Computed values

Zr6Sb2P (space group P-62m); r2SCAN; V$_{zz}$(Sb) 1.58 ×10²¹ V/m²; Sb quadrupolar asymmetry parameter η$_Q$ 0.00; Sb quadrupolar coupling magnitude 20.8 MHz; highest zero-field quadrupole resonance frequency of the Sb nuclei 6.23 MHz; V$_{zz}$(P) -2.40 ×10²¹ V/m²; P quadrupolar asymmetry parameter η$_Q$ 0.00
Ti$_4$WZn$_3$ (space group P4/mmm); r2SCAN; density of states at the Fermi level with spin-orbit coupling 0.58 per eV per atom; atomization energy per atom with SOC 4.01 eV per atom
EuKS$_4$Si (space group P2$_1$/m); r2SCAN; μ_Eu 6.39 Bohr magnetons
GaHf$_2$Mo (space group P4/mmm); r2SCAN; V$_{zz}$(Hf) -13.9 ×10²¹ V/m²; Hf quadrupolar asymmetry parameter η$_Q$ 0.93; Hf quadrupolar coupling magnitude 1135 MHz; highest zero-field quadrupole resonance frequency of the Hf nuclei 220 MHz; V$_{zz}$(Mo) -5.12 ×10²¹ V/m²; Mo quadrupolar asymmetry parameter η$_Q$ 0.00
C17H15BrOS (space group P21); r²SCAN+rVV10; energy separation ΔE to the next valence band 0.00 eV
SrNdCuSe2S (space group Cmcm); r²SCAN shifted to the HSE06 gap (remark: 4f levels left out); calculated optical absorption onset relative to E$_g$ 0.69 eV; absorption threshold for vertical transitions at α = 10 μm⁻¹ 3.40 eV; absorption coefficient at 589 nm from direct transitions 0.00 per μm; theoretical maximum power conversion efficiency of a 0.5 μm thick solar cell from direct absorption 9.9 %
Fe$_3$Ni$_{12}$Si (space group P4/mmm); r2SCAN; net magnetization 1.05 μ_B/atom
Ca$_3$Ga$_2$Zn (space group Cmmm); r2SCAN; C$_{abs}$/V of a small sphere in water (400–700 nm) 27 μm²/μm³; C$_{abs}$/V of a small sphere in water (700–1350 nm) 6.4 μm²/μm³
C$_{12}$H$_{16}$N$_2$O$_2$S (space group P-1); r²SCAN+rVV10; electron occupation of the 2p subshell per carbon atom 2.9; barycentre of the filled part of the C 2p band referenced to the valence band edge E$_v$ -4.33 eV; electron occupation of the 1s subshell per hydrogen atom 0.7; barycentre of the filled part of the H 1s band referenced to the valence band edge E$_v$ -5.11 eV; electron occupation of the 2p subshell per oxygen atom 4.8; barycentre of the filled part of the O 2p band referenced to the valence band edge E$_v$ -3.58 eV
CCo$_2$Sc$_2$Si$_2$ (space group C2/m); r2SCAN; electronic density of states at the Fermi level N(E$_F$) 0.56 per eV per atom
CoV$_{12}$ (space group R-3m); r2SCAN; volume 13.5 A^3/atom
CuGa$_3$Ni$_5$ (space group P6$_3$/mcm); r2SCAN; reflectance at 450 nm 38 %; reflectance at 550 nm 47 %; reflectance at 633 nm 57 %; reflectance at 650 nm 59 %